Calculations on ZrVMn (Imma, orthorhombic) with DFT (r2SCAN) yield a d(log moment)/d(log volume) of 1.74 and a bulk modulus under hydrostatic loading of 103 GPa.
Calculations on LuSAt (Pmmn, orthorhombic) with r²SCAN shifted to the HSE06 gap+SOC yield a calculated absorption onset relative to the band gap of 0.25 eV, an energy at which direct absorption first reaches 10 per micrometre of 3.10 eV, a direct-transition absorption coefficient α(589 nm) of 0.00 per μm and an ideal solar cell efficiency η (thickness L = 0.5 μm, direct absorption) of 9.2 %.
With r²SCAN+rVV10, we obtain for CdBiSb (C2, monoclinic) a calculated band gap with SOC of 0.00 eV.
With r²SCAN+rVV10, we obtain for RbYPuBr6 (P-31c, trigonal) a closest Y–Br contact distance of 2.81 angstrom, a closest Pu–Br contact distance of 2.99 angstrom and a closest Rb–Br contact distance of 3.36 angstrom.